{"compound": "ordered Pb₂Cu₂Te₀.₅S₀.₅Se₂", "space_group": "No. 2", "system": "biaxial ε∥ = +1.2%, (100) plane", "method": "vdW-DF3-opt2", "volume [Å³ per atom]": 23.2}
{"compound": "MoNi₃ intermetallic", "space_group": "No. 166", "method": "EAM (force field)", "elastic constant C11 [GPa]": 180.4, "elastic constant C12 [GPa]": 89.91, "elastic constant C13 [GPa]": 67.43, "elastic constant C33 [GPa]": 249.1, "elastic constant C44 [GPa]": 25.61}
{"compound": "titanium niobium chromium nitride TiNbCr₂N₄", "space_group": "No. 25", "system": "at 4.5 gigapascals", "method": "hybrid DFT (HSE06)", "remark": "doubtful", "calculated band gap [eV]": 0.00}
{"compound": "Cs₄RbAuO₂Te", "space_group": "No. 123", "system": "in the unit cell of Cs₄RbAuO₂Se", "method": "DFT (PBEsol)", "remark": "doubtful", "mean electron effective mass [electron masses]": 0.83}
{"compound": "ordered Cd₀.₂Hg₀.₄Zn₀.₄Se", "space_group": "No. 160", "method": "Stillinger-Weber (force field)", "remark": "without LO-TO splitting", "highest zone-center phonon frequency [cm⁻¹]": 319}
{"compound": "ordered Zr₂FePtSb₀.₅As₁.₅", "space_group": "No. 5", "system": "biaxial ε∥ = -3%, (100) plane", "method": "DFT (PBEsol)", "hole mass (harmonic mean over directions) [m_e]": 1.457, "energy relative to the unstrained cell [meV/atom]": 28.30, "mean in-plane stress, positive in tension [GPa]": -8.485}
{"compound": "NbAu₆Ni intermetallic", "space_group": "No. 123", "method": "WC", "remark": "doubtful: a missing or small moment may come from starting with too little spin, or none", "net magnetic moment [μB per atom]": 0.00}
{"compound": "MnFe₈Pt₂Pd intermetallic", "space_group": "No. 38", "system": "shear strain of +6.75% between the [001] and [010] directions", "method": "DFT (r2SCAN)", "remark": "not the ground state", "calculated band gap [eV]": 0.00}
{"compound": "C₅H₅N₃S", "space_group": "No. 2", "method": "rVV10", "calculated smallest direct gap [eV]": 1.820}
{"compound": "RaAs₂O₆", "space_group": "No. 162", "system": "+0.8% [11̄00] uniaxial strain", "method": "hybrid DFT (HSE06)", "mean transverse strain [%]": -0.211}
{"compound": "Ti₅Ir₆Cu intermetallic", "space_group": "No. 71", "method": "MACE-MPA-0 (machine-learned potential)", "volume [Å³ per atom]": 14.7}
{"compound": "full-Heusler ScPd₂Pb", "method": "DFT (PBEsol)", "volume [Å³ per atom]": 17.9}
{"compound": "TiPt₆Sn intermetallic", "space_group": "No. 123", "method": "vdW-DF", "formation energy [eV per atom]": -0.59}
{"compound": "ordered Mg₀.₇₅Zn₀.₂₅O", "space_group": "No. 65", "method": "hybrid DFT (HSE06)", "volume [Å³ per atom]": 9.4}
{"compound": "KBa₂O₆I", "space_group": "No. 148", "system": "+1.6% [112̄0] uniaxial strain", "method": "DFT (r2SCAN)", "volume [Å³ per atom]": 16.3}
{"compound": "C6HF5O", "space_group": "Cc", "system": "-1% uniaxial strain along [100]", "method": "PBEsol0", "calculated smallest direct gap [eV]": 5.013}